A F_i-Zn_In pair in bixbyite In2O3 (net charge -1, electron spin 1/2, host In site with 6 bonds to O averaging 2.18 Å, symmetry close to C1) was studied in r2SCAN on HSE06 geometries, where its combined contribution of all fluorine atoms to the net spin magnetisation equals 0.06 electrons, its combined contribution of all indium atoms to the net spin magnetisation equals -0.01 electrons, its combined contribution of all oxygen atoms to the net spin magnetisation equals 0.95 electrons and its combined contribution of all zinc atoms to the net spin magnetisation equals 0.01 electrons.
A P_C-Mg_Si pair in 4H-SiC (on the quasi-cubic site of C and the quasi-cubic site of Si, net spin 1 μB at charge 0 and 0 μB at charge -1) was studied in DD-r2SCAN (remark: from an extrapolated curve; such barriers missed their lab check, and real ones can be far lower), where its ΔEb for hole capture, q = -1 (classical, from potential energy curves along the configuration coordinate) equals 0.36 eV.
Within r2SCAN+rVV10, one B atom on free-standing monolayer h-BN with a 21.8° tilt boundary of pentagons and heptagons, with B-B bonds (relaxed defect not equivalent on both faces, the upper face chosen by convention) (remark: r2SCAN+rVV10 missed the one such barrier measured; bonds of the sheet break open; the top is no saddle, but the path's highest minimum; changing places with one of the sheet's atoms may be far easier) is found to have a TS energy for crossing the sheet (free-atom reference) of -2.14 eV and a relative energy of the penetration transition state, pristine-sheet adatom reference of -1.51 eV.
Within r²SCAN, polar orthorhombic (Pca21) Hf0.5Zr0.5O2 with Sr on 6.25% of the cation sites and W on 6.25% of the cation sites (fully relaxed, one Hf14Zr14Sr2W2O64 special quasirandom structure (SQS), single-domain, x_1 along the long axis and x_3 along P, with P referenced to fluorite) (remark: not checked against measurements) is found to have an elastic constant C44 of 80 GPa, an elastic constant C55 of 69 GPa and an elastic constant C66 of 107 GPa.
the reaction cyclo[CH2CH2CH2CH2CH2CH2CH2CH2]* → cyclo[CH2CH2CH2CH2CH2CH2CH2CH]* + H* on θ-CuAl2(101) was studied in non-spin-polarized r2SCAN+rVV10//rev-vdW-DF2 in VASP (remark: the same calculation in rev-vdW-DF2 missed its lab check; these minima needn't be the lowest), where its Ea (forward, from the last local minimum before the TS) equals 1.400 eV and its reverse barrier from the local minimum just after the transition state equals 0.926 eV.
perovskite BaTiO3 with 4 Ba replaced by Bi and 4 Ti by Sc in a supercell of 8 formula units (single quasi-random supercell, zero stress) was studied in GGA-PBEsol (remark: not checked against measurements), where its relative energy ΔE referenced to 0.5 perovskite BaTiO3 and 0.5 perovskite BiScO3 equals 103.2 meV per formula unit.
The etch step (*Ge)2(*GeH)Si(OH) + HF(g) + HF(g) → (*Ge)2(*GeH)SiF + HF(g) + H2O(g) (HF replacing OH, with a second HF as the proton's relay) on Si0.5Ge0.5(100), with OH on each dimer's Si and H on its Ge, on alternate sides of the row (at the Si that starts bonded to O at 1.66, Ge at 2.39, Ge at 2.39 and Ge at 2.46 Å, whose 1.66 Å bond breaks, 1.22 nm² cell) was studied in HSE06-D3(BJ)//r2SCAN+rVV10 with a CCSD(T) cluster correction (remark: not checked against measurements; one random arrangement of the alloy), where its simultaneous adsorption energy of both reactant molecules (below zero when bound) equals -1.23 eV.
Within r2SCAN+rVV10//rev-vdW-DF2, the reaction Al(dmap)* → Al* + dmap* on Al/Cu-terminated η2-CuAl(001) (axes b < c < a) (dmap: 1-dimethylamino-2-propoxide) (remark: the same calculation in rev-vdW-DF2 missed its lab check; DFT didn't follow the whole path) is found to have an activation energy (Ea) relative to the adsorbed reactant state of 1.66 eV.
Within r2SCAN with semicore states, an O atom (bonded to 2 In and 2 Zn at 1.99 to 2.20 Å) in amorphous In-Zn-O with In:Zn = 1:2 (quenched structure 5, no defects) (remark: such values missed their lab check; a learned potential made the glass) is found to have an electric quadrupole coupling constant C_Q of the O-17 nucleus of -2.00 MHz.
A S_C-Ge_C pair in cubic diamond (C) (charge -1, spin 1/2, about Cs symmetry, nucleus: C with 3 C at 1.50 Å and 1 S at 1.97 Å, with the most spin) was studied in r2SCAN on HSE06 geometries (remark: in a test radical the isotropic part was over 25% off the all-electron value), where its isotropic ¹³C hyperfine coupling constant equals 214 MHz and its axial component b of the carbon-13 hyperfine tensor (A∥ = a + 2b) equals 37.9 MHz.
One impact of a neutral 50 eV Ar atom on Si(100)-(2×1) with F-saturated dimers (1 F on each dimer Si) (polar angle 0°, aim 0.1 Å from highest Si, trajectory clearing F at 1.5 Å above the top by 0.59 Å and Si at the top by 0.10 Å, T_slab = 0 K) was studied in PBEsol on r2SCAN geometries (remark: not checked against measurements; one trajectory, not a mean), where its total-energy difference, final state (relaxed slab, departed species at rest) minus initial state (undisturbed slab, free projectile) equals 3.30 eV.
Within RPBE on r2SCAN geometries, an P atom inserted into amorphous Cu50Ta50 (largest interstitial voids as initial sites, relaxed, arithmetic mean over sites) (remark: not checked against measurements; a learned potential made the glass) is found to have a dissolution energy relative to bulk P of -1.04 eV.
Within r²SCAN, polar orthorhombic (Pca21) ZrO2 with Be on 3.12% of the cation sites and compensating vacancies on 1.56% of the O sites ((111) film at 0% biaxial strain, one quasi-random Zr31BeO63 cell, lowest unconstrained path found for polarization reversal in 32 formula units) (remark: not checked against measurements) is found to have an activation barrier for ferroelectric switching of 19.7 meV per formula unit.
the gas-phase protolysis CrO2Cl2 + HN(CH3)2 → CrO2(N(CH3)2)Cl + HCl was studied in ωB97X-D3(BJ), where its ΔS of reaction at 1 bar and 298 K equals -17.7 J/(mol K) and its ΔZPE of reaction equals -12.3 kJ/mol.
Within GGA-PBEsol, the band of the skeletal bend at C bonded to Mo and O (mixed with the skeletal bend at Mo bonded to five C and O; the 2nd highest in wavenumber of 4 such; one mode per cell) at the reacting site after the step Mo(CO)6 → Mo(CO)5* + CO on hydroxylated (-111) face of monoclinic-phase HfO2 with singly coordinated OH at 2.3 nm⁻² and bridging OH at 2.3 nm⁻² (cell covering 1.3 square nanometres) (remark: not checked against measurements; the product may have lower forms) is found to have an infrared intensity per cell for polarization perpendicular to the surface of 0.7 km/mol.
A Zr_La-Al_La pair in hexagonal La2O3 in P-3m1, #164 (charge 0, spin 1/2, about Cs symmetry, nucleus: La with 7 O at 2.40 to 2.65 Å, 4.01 Å from the atom with the most spin, mean of 2 alike) was studied in r2SCAN on HSE06 geometries (remark: this charge is never the stable one), where its site spin magnetisation (Voronoi-cell integration) equals 0.006 electrons.
The band of the O-H stretch of weakly hydrogen-bonded OH bonded to Si (one mode per cell) at the reacting site before the step O-Ru(EtCp)* + N2H4 → O-Ru(NHNH2)* + EtCpH (earlier: Ru(EtCp)(dmpd) binds at O-H and loses dmpd as Hdmpd; dmpd = 2,4-dimethylpentadienyl) on hydroxylated α-cristobalite SiO2(101) (single silanols, 4.9 OH/nm²) (cell covering 1.6 square nanometres) was studied in GGA-PBEsol (remark: such values missed their lab check in r2SCAN+rVV10; another conformer than in r2SCAN+rVV10), where its ω_harm equals 3474 cm^-1.
Within r2SCAN with a full core hole, an O atom (neighbours Ga at 1.88 Å (which has 5 O), Zn at 1.97 Å (4 O), Zn at 1.98 Å (3 O), Zn at 1.98 Å (3 O); 2.61 Å from the defect) at an O vacancy (charge 0; the missing O was bonded to 1 Ga and 2 Zn; nearest metals Ga at 1.5 Å, Zn at 1.5 Å, Zn at 2.1 Å, Ga at 3.2 Å and Zn at 3.4 Å) in amorphous Ga-Zn-O with Ga:Zn = 1:2 (1 eV line broadening, absolute energy scale set by the measured peak of ZnO) (remark: not checked against measurements; a learned potential made the glass) is found to have a σ_peak of the O K-edge absorption (single peak) of 1.55 Mb.
An O atom (bonded to 2 In and 2 Zn at 2.02 to 2.19 Å) in amorphous In-Zn-O with In:Zn = 1:5 (quenched structure 4, no defects) was studied in r2SCAN with semicore states (remark: such values missed their lab check; a learned potential made the glass), where its electric quadrupole coupling constant C_Q of the O-17 nucleus equals -3.03 MHz.
Within rev-vdW-DF2, the band of the bend of OH bonded to Ga and In (the higher in wavenumber of 2 such; one mode per cell) at the reacting site before the step O-SiH2(NHtBu)* + H2O → O-SiH2(OH)* + tBuNH2 (earlier: SiH2(NHtBu)2 binds at O-H and loses NHtBu as tBuNH2) on a-InGaZnO4 with 6.9 surface OH sites per nm² (cell covering 1.2 square nanometres) (remark: such values missed their lab check in r2SCAN+rVV10; one small patch, and a learned potential made the glass) is found to have an ω_harm of 1153 cm^-1.
Within r²SCAN, a N_i-N_i pair in wurtzite GaN (charge 0, C1 symmetry, atom: one of the defect's two N, with 1 N and 2 Ga as neighbours) is found to have an on-site force constant along the stiffest axis (all other atoms fixed) of 69.9 eV/Å², a middle eigenvalue of the on-site force-constant matrix with all other atoms held fixed of 28.6 eV/Å² and an on-site force constant along the softest direction (all other atoms fixed) of 9.45 eV/Å².
A surface Al atom (bonded to 4 O, and to N of the adsorbate; 1.2 Å below the adsorbate-free surface's top heavy atom) beside intact adsorbed pyridine on bare amorphous Al2O3 substrate (surface coverage 0.90 nm⁻²) was studied in HSE06 ΔSCF on r2SCAN+rVV10 geometries (remark: one small patch, and a learned potential made the glass; a bond of the surface opens), where its Al 2p3/2 BE shift from the substrate signal equals 0.38 eV.
A C atom (bonded to O and 2 Co) of intact adsorbed dicobalt hexacarbonyl tert-butylacetylene on bare Ge(100), with buckled dimers (p(2×2)) (coverage 0.78 per nm²) was studied in HSE06 ΔSCF on r2SCAN+rVV10 geometries (remark: not checked against measurements; partly dissociated, with a bond stretched by over 18%; less sure, as electrons probably drifted into a level that the hole pulls down), where its core-level C 1s binding-energy shift (relative to C bonded to O and Co in gaseous CCTBA, a mean over 6 such atoms) equals -1.84 eV.
The reaction H(g) + H* → H2(g) (abstraction by a radical) at a surface N adatom on H-terminated AlN(0001)-(2×2) with N adatoms (cell cross-section 1.00 nm² parallel to the surface) was studied in r2SCAN+rVV10 (remark: this method missed its lab check on barriers), where its surface reaction barrier from the adsorbed reactant, E_act equals 0.48 eV, its transition state energy with respect to the isolated reactants equals 0.45 eV, its reverse barrier height with respect to the products in their adsorbed state equals 0.07 eV and its overall activation energy, largest rise from any state to a later one, with desorption included equals 0.48 eV.
Within r2SCAN molecular dynamics, the recoil ejection of Ga from the surface of uncovered GaSb(110) substrate (individual trajectory of gallium recoiling perpendicularly outward from 0.77 Å below the slab's highest atom, initial kinetic energy 5.505 eV, 3 Ga–Sb bonds to the surface, 0 K, 1.58 nm² cell) is found to have a mag. moment on the Ga (atomic spheres, 14.65 fs) of 0.00 Bohr magnetons, a mag. moment on the Ga (atomic spheres, 27.32 fs) of 0.00 Bohr magnetons, a mag. moment on the Ga (atomic spheres, 44.29 fs) of 0.15 Bohr magnetons, a mag. moment on the Ga (atomic spheres, 62.57 fs) of 0.00 Bohr magnetons, a mag. moment on the Ga (atomic spheres, 78.45 fs) of 0.00 Bohr magnetons and a mag. moment on the Ga (atomic spheres, 98.88 fs) of 0.00 Bohr magnetons.
Within r2SCAN+rVV10, the reaction Si-Si + HCl → Si-Cl + H-Si of one molecule with one Si-Si bond in hydrogenated amorphous Si network (H12Si108) in which 10% of the atoms are H (at one 2.41 Å bond picked as typical, with the attacked Si bonded to 4 Si, and the leaving Si to 4 Si at angles of 90°, 107° and 118° to the bond, at the transition state) (remark: a learned potential made the glass; other bonds change too; the highest of 2 saddles) is found to have a QTAIM charge of the attacked Si center of -0.01 e, a Bader charge on the leaving Si atom of 0.02 e, a net Bader charge on the reacting molecule's Cl of -0.57 e and a q_Bader(transferred H) of -0.07 e.
Within PBEsol on rescaled r2SCAN geometries, I trapped at a vacancy of N in TaN in P-6m2 (I next to 6 Ta and 8 N, including the vacancy's formation, I taken from I2 gas, removed N referred to the pure element) (remark: not checked against measurements; the small cell strains the trapped impurity, raising its energy) is found to have a dissolution energy neglecting zero-point vibrations of 12.07 eV and an energy of solution corrected for zero-point vibrations using r2SCAN frequencies of 12.12 eV.
Within HSE, a W_Hf-Ga_Hf pair in ordered Hf0.5Zr0.5O2 in Pc, #7 (polar orthorhombic phase, Hf and Zr in alternate (001) planes, charge -1, spin 1, about C1 symmetry, nucleus: W with 7 O at 1.99 to 2.30 Å, part of the defect and with the most spin) is found to have a site spin magnetisation (Voronoi-cell integration) of 1.511 electrons, a PAW-sphere s spin population of the atom of 0.071 electrons, a l = 1 component of the spin population in the atom's PAW sphere of 0.005 electrons, a d contribution to the site's PAW-sphere spin magnetisation of 1.449 electrons and a f-orbital spin population in the atom's PAW sphere of 0.001 electrons.
Within r²SCAN, an O atom (bonded to 3 Ga; 2.42 Å from the defect) at an O vacancy (charge +2; the missing O was bonded to 4 Ga; nearest metals Ga at 2.0 Å, Ga at 2.1 Å, Ga at 2.5 Å, Ga at 2.7 Å and Ga at 3.1 Å) in amorphous-phase Ga2O3 (remark: such values missed their lab check; a learned potential made the glass) is found to have an electric quadrupole coupling constant C_Q of the O-17 nucleus of 6.05 MHz and an EFG asymmetry parameter η of 0.72.
Within r2SCAN with HSE06 band edges, an In_Ga center in luzonite Ga0.75Al0.25As in P-43m, #215 (atomically ordered alloy, each species in equilibrium with its pure elemental phase) (remark: not checked against measurements) is found to have a formation energy (EF = Eg/2) of 0.28 eV and a most stable charge state with the Fermi level at midgap of 0.00 e.
Sc migration by the vacancy mechanism in TiB2 in P6/mmm (on Ti's site, paired with a vacancy of Ti) was studied in PBEsol on r2SCAN geometries (remark: the same calculation in r2SCAN missed its lab check; may not be converged with the cell's size), where its diffusion activation energy at constant vacancy concentration equals 6.29 eV.
The reaction Ti(NMe2)3* → Ti(NMe2)2* + NMe2* (further dissociation; following Ti(NMe2)4 → Ti(NMe2)3* + NMe2*; the grafted Ti is bonded to four W of the surface) on unpassivated W(110) surface (cell cross-section 1.13 nm² parallel to the surface) was studied in RPBE//r2SCAN+rVV10 (remark: not checked against measurements), where its energy change of the reaction equals -0.11 eV.